ThOSe(100) slab (P4/nmm), film 8.0 angstroms in thickness | HSE | CBM depth below vacuum: 2.44 eV